Computed values

crystal  system  method  remark  result
reaction [Al(H<sub>2</sub>O)<sub>6</sub>]³⁺ + C<sub>2</sub>H<sub>3</sub>O<sub>3</sub>⁻ ⇌ [Al(C<sub>2</sub>H<sub>3</sub>O<sub>3</sub>)(H<sub>2</sub>O)<sub>4</sub>]²⁺ + 2 H<sub>2</sub>O in aqueous solution  ligand, in any protonation state: glycolate  ωB97M-V/SMD//B3LYP-D4 with no outer waters  this method missed its lab check; the method's mean absolute error on like measurements is 8.1 log units  log10 of the stability constant at 25 °C 11.8; standard Gibbs free energy change for the reaction at 25 °C -67.2 kJ/mol
the aqueous equilibrium [Ag(H2O)5]⁺ + C2H8N2 ⇌ [Ag(C2H8N2)(H2O)2]⁺ + 3 H2O  ligand, in any protonation state: ethylenediamine  r2SCAN-D4/SMD//B3LYP-D4 with no outer waters  the same calculation in ωB97M-V/SMD missed its lab check; the method's mean absolute error on like measurements is 8.8 log units; a structure keeps a stray imaginary mode  log10 of the stability constant at 25 °C 9.3
the aqueous equilibrium [SnF4(H2O)2] + F⁻ ⇌ [SnF5(H2O)]⁻ + H2O  -  ωB97M-V/SMD//B3LYP-D4 with 12 explicit outer waters  this method missed its lab check; the method's mean absolute error on like measurements is 1.8 log units  log10 of the stability constant at 25 °C 4.7; standard Gibbs free energy change for the reaction at 25 °C -26.9 kJ/mol
reaction [Ga(H<sub>2</sub>O)<sub>6</sub>]³⁺ + C<sub>2</sub>O<sub>4</sub>²⁻ ⇌ [Ga(C<sub>2</sub>O<sub>4</sub>)(H<sub>2</sub>O)<sub>4</sub>]⁺ + 2 H<sub>2</sub>O in aqueous solution  ligand, in any protonation state: oxalate  PBE0-D3(BJ)/SMD//B3LYP-D4 with no outer waters  the same calculation in ωB97M-V/SMD missed its lab check; the method's mean absolute error on like measurements is 8.8 log units  log10 of the stability constant at 25 °C 24.3
anation of [BiF<sub>2</sub>(H<sub>2</sub>O)<sub>5</sub>]⁺ by F⁻ to form [BiF<sub>3</sub>(H<sub>2</sub>O)<sub>2</sub>] + 3 H<sub>2</sub>O in aqueous medium  -  ωB97M-V/C-PCM//B3LYP-D4 with no outer waters  the same calculation in ωB97M-V/SMD missed its lab check  log10 of the stability constant at 25 °C 19.9
aqueous-phase ligand exchange between [CuF<sub>2</sub>(H<sub>2</sub>O)<sub>4</sub>] and F⁻ yielding [CuF<sub>3</sub>(H<sub>2</sub>O)<sub>3</sub>]⁻ + H<sub>2</sub>O  -  PBE0-D3(BJ)/SMD//B3LYP-D4 with 12 explicit outer waters  the same calculation in ωB97M-V/SMD missed its lab check; the method's mean absolute error on like measurements is 2.2 log units; a structure keeps a stray imaginary mode  log10 of the stability constant at 25 °C -0.8
reaction [ScCl(H<sub>2</sub>O)<sub>7</sub>]²⁺ + Cl⁻ ⇌ [ScCl<sub>2</sub>(H<sub>2</sub>O)<sub>5</sub>]⁺ + 2 H<sub>2</sub>O in aqueous solution  -  DLPNO-CCSD(T)/CBS//B3LYP-D4 plus ωB97M-V/SMD solvation with no outer waters  the same calculation in ωB97M-V/SMD missed its lab check; the method's mean absolute error on like measurements is 9.5 log units  log10 of the stability constant at 25 °C 10.9
aqueous complex formation ([Co(H<sub>2</sub>O)<sub>6</sub>]^2+ + CH<sub>3</sub>S^- = [Co(CH<sub>3</sub>S)(H<sub>2</sub>O)<sub>5</sub>]^+ + H<sub>2</sub>O)  ligand, in any protonation state: methanethiolate  ωB97M-V/SMD//B3LYP-D4 with 12 explicit outer waters  this method missed its lab check; the method's mean absolute error on like measurements is 1.8 log units; a structure keeps a stray imaginary mode  log10 of the stability constant at 25 °C 6.2; standard Gibbs free energy change for the reaction at 25 °C -35.5 kJ/mol
[Ru(H<sub>2</sub>O)<sub>6</sub>]³⁺(aq) + HPO<sub>4</sub>²⁻(aq) ⇌ [Ru(HPO<sub>4</sub>)(H<sub>2</sub>O)<sub>5</sub>]⁺(aq) + H<sub>2</sub>O  ligand, in any protonation state: phosphate  ωB97M-V/SMD//B3LYP-D4 with 12 explicit outer waters  this method missed its lab check; the method's mean absolute error on like measurements is 1.8 log units  log10 of the stability constant at 25 °C 9.1; standard Gibbs free energy change for the reaction at 25 °C -51.9 kJ/mol
aqueous complex formation ([Fe(H<sub>2</sub>O)<sub>6</sub>]^2+ + C<sub>6</sub>H<sub>4</sub>N<sub>3</sub>^- = [Fe(C<sub>6</sub>H<sub>4</sub>N<sub>3</sub>)(H<sub>2</sub>O)<sub>5</sub>]^+ + H<sub>2</sub>O)  ligand, in any protonation state: benzotriazole  ωB97M-V/C-PCM//B3LYP-D4 with no outer waters  the same calculation in ωB97M-V/SMD missed its lab check  log10 of the stability constant at 25 °C 8.1
aqueous-phase complex formation equilibrium [Ga(H<sub>2</sub>O)<sub>6</sub>]³⁺ + C<sub>3</sub>H<sub>3</sub>N<sub>2</sub>⁻ ⇄ [Ga(C<sub>3</sub>H<sub>4</sub>N<sub>2</sub>)(OH)(H<sub>2</sub>O)<sub>4</sub>]²⁺ + H<sub>2</sub>O  ligand, in any protonation state: pyrazole  r2SCAN-D4/SMD//B3LYP-D4 with 12 explicit outer waters  the same calculation in ωB97M-V/SMD missed its lab check; the method's mean absolute error on like measurements is 1.9 log units  log10 of the stability constant at 25 °C 12.7
aqueous-phase ligand exchange [Ga(HO<sub>2</sub>)<sub>2</sub>(H<sub>2</sub>O)<sub>4</sub>]⁺ + HO<sub>2</sub>⁻ → [Ga(HO<sub>2</sub>)<sub>3</sub>(H<sub>2</sub>O)<sub>2</sub>] + 2 H<sub>2</sub>O  ligand, in any protonation state: peroxide  ωB97M-V/SMD//B3LYP-D4 with 12 explicit outer waters  this method missed its lab check; the method's mean absolute error on like measurements is 1.8 log units  log10 of the stability constant at 25 °C 1.3; standard Gibbs free energy change for the reaction at 25 °C -7.6 kJ/mol
aqueous-phase ligand exchange [Cu(H<sub>2</sub>O)<sub>4</sub>]⁺ + CH<sub>3</sub>S⁻ → [Cu(CH<sub>3</sub>S)(H<sub>2</sub>O)<sub>2</sub>] + 2 H<sub>2</sub>O  ligand, in any protonation state: methanethiolate  ωB97M-V/SMD//B3LYP-D4 with no outer waters  this method missed its lab check; the method's mean absolute error on like measurements is 8.1 log units  log10 of the stability constant at 25 °C 20.4; standard Gibbs free energy change for the reaction at 25 °C -116.6 kJ/mol
reaction [Zn(C<sub>2</sub>H<sub>7</sub>NO)(H<sub>2</sub>O)<sub>4</sub>]²⁺ + C<sub>2</sub>H<sub>7</sub>NO ⇌ [Zn(C<sub>2</sub>H<sub>7</sub>NO)<sub>2</sub>(H<sub>2</sub>O)<sub>2</sub>]²⁺ + 2 H<sub>2</sub>O in aqueous solution  ligand, in any protonation state: ethanolamine  ωB97M-V/SMD//B3LYP-D4 with no outer waters  this method missed its lab check; the method's mean absolute error on like measurements is 8.1 log units  log10 of the stability constant at 25 °C 5.8; standard Gibbs free energy change for the reaction at 25 °C -33.2 kJ/mol
aqueous complex formation ([Pd(H<sub>2</sub>O)<sub>4</sub>]^2+ + C<sub>2</sub>H<sub>2</sub>N<sub>3</sub>^- = [Pd(C<sub>2</sub>H<sub>3</sub>N<sub>3</sub>)(OH)(H<sub>2</sub>O)<sub>2</sub>]^+ + H<sub>2</sub>O)  ligand, in any protonation state: 1,2,4-triazole  ωB97M-V/SMD//B3LYP-D4 with no outer waters  this method missed its lab check; the method's mean absolute error on like measurements is 8.1 log units  log10 of the stability constant at 25 °C 23.5; standard Gibbs free energy change for the reaction at 25 °C -134.0 kJ/mol
[CdCl(H<sub>2</sub>O)<sub>5</sub>]⁺ + Cl⁻ ⇌ [CdCl<sub>2</sub>(H<sub>2</sub>O)<sub>4</sub>] + H<sub>2</sub>O in water  -  r2SCAN-D4/SMD//B3LYP-D4 with 12 explicit outer waters  the same calculation in ωB97M-V/SMD missed its lab check; the method's mean absolute error on like measurements is 1.9 log units  log10 of the stability constant at 25 °C -2.6
aqueous-phase ligand exchange [Cu(H<sub>2</sub>O)<sub>4</sub>]⁺ + C<sub>2</sub>H<sub>3</sub>N<sub>4</sub>⁻ → [Cu(C<sub>2</sub>H<sub>4</sub>N<sub>4</sub>)(OH)] + 3 H<sub>2</sub>O  ligand, in any protonation state: 3-amino-1,2,4-triazole  DLPNO-CCSD(T)/CBS//B3LYP-D4 plus ωB97M-V/SMD solvation with no outer waters  the same calculation in ωB97M-V/SMD missed its lab check; the method's mean absolute error on like measurements is 9.5 log units  log10 of the stability constant at 25 °C 19.4
the aqueous equilibrium [YF4(H2O)3]⁻ + F⁻ ⇌ [YF5(H2O)]²⁻ + 2 H2O  -  ωB97M-V/SMD//B3LYP-D4 with 12 explicit outer waters  this method missed its lab check; the method's mean absolute error on like measurements is 1.8 log units  log10 of the stability constant at 25 °C -2.4; standard Gibbs free energy change for the reaction at 25 °C 13.6 kJ/mol
aqueous-phase complex formation equilibrium [Ga(H<sub>2</sub>O)<sub>6</sub>]³⁺ + CN⁻ ⇄ [Ga(CN)(H<sub>2</sub>O)<sub>5</sub>]²⁺ + H<sub>2</sub>O  ligand, in any protonation state: cyanide  DLPNO-CCSD(T)/CBS//B3LYP-D4 plus ωB97M-V/SMD solvation with no outer waters  the same calculation in ωB97M-V/SMD missed its lab check; the method's mean absolute error on like measurements is 9.5 log units  log10 of the stability constant at 25 °C 15.9
the aqueous equilibrium [FeF3(H2O)3]⁻ + F⁻ ⇌ [FeF4(H2O)2]²⁻ + H2O  -  r2SCAN-D4/SMD//B3LYP-D4 with 12 explicit outer waters  the same calculation in ωB97M-V/SMD missed its lab check; the method's mean absolute error on like measurements is 1.9 log units; a structure keeps a stray imaginary mode  log10 of the stability constant at 25 °C -3.7
the aqueous equilibrium [Al(H2O)6]³⁺ + C4H4O6²⁻ ⇌ [Al(C4H4O6)(H2O)4]⁺ + 2 H2O  ligand, in any protonation state: L-tartrate  PBE0-D3(BJ)/SMD//B3LYP-D4 with 12 explicit outer waters  the same calculation in ωB97M-V/SMD missed its lab check; the method's mean absolute error on like measurements is 2.2 log units  log10 of the stability constant at 25 °C 8.5
the aqueous equilibrium [Cd(H2O)7]²⁺ + C3H3N2⁻ ⇌ [Cd(C3H4N2)(OH)(H2O)4]⁺ + 2 H2O  ligand, in any protonation state: imidazole  r2SCAN-D4/SMD//B3LYP-D4 with no outer waters  the same calculation in ωB97M-V/SMD missed its lab check; the method's mean absolute error on like measurements is 8.8 log units  log10 of the stability constant at 25 °C 11.8
binding of the CHN<sub>4</sub>⁻ anion to [Cu(H<sub>2</sub>O)<sub>6</sub>]²⁺ yielding [Cu(CHN<sub>4</sub>)(H<sub>2</sub>O)<sub>4</sub>]⁺ + 2 H<sub>2</sub>O in water  ligand, in any protonation state: tetrazolate  PBE0-D3(BJ)/SMD//B3LYP-D4 with 12 explicit outer waters  the same calculation in ωB97M-V/SMD missed its lab check; the method's mean absolute error on like measurements is 2.2 log units  log10 of the stability constant at 25 °C 6.6
reaction [Bi(H<sub>2</sub>O)<sub>8</sub>]³⁺ + C<sub>3</sub>H<sub>3</sub>N<sub>2</sub>⁻ ⇌ [Bi(C<sub>3</sub>H<sub>4</sub>N<sub>2</sub>)(OH)(H<sub>2</sub>O)<sub>5</sub>]²⁺ + 2 H<sub>2</sub>O in aqueous solution  ligand, in any protonation state: imidazole  PBE0-D3(BJ)/SMD//B3LYP-D4 with 12 explicit outer waters  the same calculation in ωB97M-V/SMD missed its lab check; the method's mean absolute error on like measurements is 2.2 log units  log10 of the stability constant at 25 °C 17.3
[CdF(H<sub>2</sub>O)<sub>5</sub>]⁺ + F⁻ ⇌ [CdF<sub>2</sub>(H<sub>2</sub>O)<sub>4</sub>] + H<sub>2</sub>O in water  -  r2SCAN-D4/SMD//B3LYP-D4 with 12 explicit outer waters  the same calculation in ωB97M-V/SMD missed its lab check; the method's mean absolute error on like measurements is 1.9 log units  log10 of the stability constant at 25 °C -2.7
aqueous equilibrium [Cu(H2O)4]⁺ + C6H6NO6³⁻ ⇌ [Cu(C6H6NO6)(H2O)]²⁻ + 3 H2O  ligand, in any protonation state: nitrilotriacetate  r2SCAN-D4/SMD//B3LYP-D4 with no outer waters  the same calculation in ωB97M-V/SMD missed its lab check; the method's mean absolute error on like measurements is 8.8 log units  log10 of the stability constant at 25 °C 19.0
aqueous complex formation ([Al(HO<sub>2</sub>)(H<sub>2</sub>O)<sub>5</sub>]^2+ + HO<sub>2</sub>^- = [Al(HO<sub>2</sub>)<sub>2</sub>(H<sub>2</sub>O)<sub>4</sub>]^+ + H<sub>2</sub>O)  ligand, in any protonation state: peroxide  r2SCAN-D4/SMD//B3LYP-D4 with 12 explicit outer waters  the same calculation in ωB97M-V/SMD missed its lab check; the method's mean absolute error on like measurements is 1.9 log units  log10 of the stability constant at 25 °C 1.7
the aqueous equilibrium [TiCl(H2O)5]³⁺ + Cl⁻ ⇌ [TiCl2(H2O)4]²⁺ + H2O  -  r2SCAN-D4/SMD//B3LYP-D4 with no outer waters  the same calculation in ωB97M-V/SMD missed its lab check; the method's mean absolute error on like measurements is 8.8 log units  log10 of the stability constant at 25 °C 18.6
reaction [Y(H<sub>2</sub>O)<sub>8</sub>]³⁺ + HO<sub>2</sub>⁻ ⇌ [Y(HO<sub>2</sub>)(H<sub>2</sub>O)<sub>6</sub>]²⁺ + 2 H<sub>2</sub>O in aqueous solution  ligand, in any protonation state: peroxide  PBE0-D3(BJ)/SMD//B3LYP-D4 with 12 explicit outer waters  the same calculation in ωB97M-V/SMD missed its lab check; the method's mean absolute error on like measurements is 2.2 log units  log10 of the stability constant at 25 °C 6.7
[Zn(H<sub>2</sub>O)<sub>6</sub>]^2+ + C<sub>2</sub>H<sub>3</sub>N<sub>3</sub> <=> [Zn(C<sub>2</sub>H<sub>3</sub>N<sub>3</sub>)(H<sub>2</sub>O)<sub>5</sub>]^2+ + H<sub>2</sub>O (aqueous)  ligand, in any protonation state: 1,2,4-triazole  ωB97M-V/C-PCM//B3LYP-D4 with no outer waters  the same calculation in ωB97M-V/SMD missed its lab check  log10 of the stability constant at 25 °C 3.2
the aqueous equilibrium [Al(H2O)6]³⁺ + C7H3NO4²⁻ ⇌ [Al(C7H3NO4)(H2O)3]⁺ + 3 H2O  ligand, in any protonation state: dipicolinate  LC-ωPBE-D3(BJ)/SMD//B3LYP-D4 with no outer waters  the same calculation in ωB97M-V/SMD missed its lab check; the method's mean absolute error on like measurements is 8.8 log units  log10 of the stability constant at 25 °C 30.0
the aqueous equilibrium [Mn(H2O)6]²⁺ + NH3 ⇌ [Mn(NH3)(H2O)5]²⁺ + H2O  -  r2SCAN-D4/SMD//B3LYP-D4 with 12 explicit outer waters  the same calculation in ωB97M-V/SMD missed its lab check; the method's mean absolute error on like measurements is 1.9 log units  log10 of the stability constant at 25 °C 3.3